DFT results

compound & symmetry & case & method & remark & result \\
\hline
monoclinic Mg2Cd2HgTe5 & C2, no. 5 & neutral Va(Te) (next to 2 Cd and 2 Mg), relative to the pure elements, supercell of 30 atoms & HSE06 & doubtful: it includes the strain energy of another functional's geometry & defect formation energy 3.16 eV \\
TiMoSi & Pnma & (001) surface, 4.0 Å film & r2SCAN & - & calculated band-gap energy 0.00 eV \\
tetragonal Ba2Ti5O9 & P4/mmm, no. 123 & neutral Va(O) (site 1 of 4), 32-atom supercell & HSE06 & - & density of states within about 0.4 eV of the Fermi energy 0.323 states/eV per atom \\
rhombohedral Fe3Ga2 & R-3m, no. 166 & - & PBEsol & - & a 4.040 angstrom; unit cell dimension c 12.77 angstrom; D_calc 8.471 g/cc; mean nearest-neighbour distance 2.444 angstrom; min. internuclear distance 2.414 angstrom \\
rhombohedral CdSnAsSb & R3m, no. 160 & - & PBEsol & - & E_f -0.02 eV per atom \\
trigonal Ga8TeSe6S & P3m1, no. 156 & neutral Va(Ga) (site 3 of 8), relative to the pure elements, supercell of 48 atoms & HSE06+D3(BJ) & doubtful: it includes the strain energy of another functional's geometry & defect formation energy 1.79 eV \\
orthorhombic ordered AlP0.75As0.25 & Amm2, no. 38 & - & SCAN & - & calculated widest band gap in the vicinity of the Fermi level 1.693 eV; calculated electronic gap between occupied and empty levels 1.693 eV \\
Ba8Sr2Ca & P-1 & - & r2SCAN & - & density of states within about 0.4 eV of the Fermi energy 1.450 states/eV per atom \\
orthorhombic ThCrS3 & Pnma, no. 62 & (100)-oriented surface, film 7.1 angstroms in thickness & HSE06 & not the ground state & calculated band-gap energy 2.02 eV \\
orthorhombic Sr2AgGeSi2 & Fmmm, no. 69 & neutral Ge(Si), 24-atom supercell & r2SCAN & - & density of states within about 0.4 eV of the Fermi energy 0.190 states/eV per atom \\
epsilon-iron monosilicide & - & (001)-oriented surface, film 8.8 angstroms in thickness & PBEsol & - & maximum site-projected spin moment 1.551 Bohr magnetons \\
orthorhombic elemental silver (Ag) & Cmcm, no. 63 & - & r2SCAN+D3(BJ)-ATM & - & density of states within about 0.4 eV of the Fermi energy 0.262 states/eV per atom \\